Simulation summary

We ran WC on LaCrGe2 [Cmcm] (+3.38% shear strain between [100] and [001]) and found that its net magnetic moment is 0.9 μB/atom.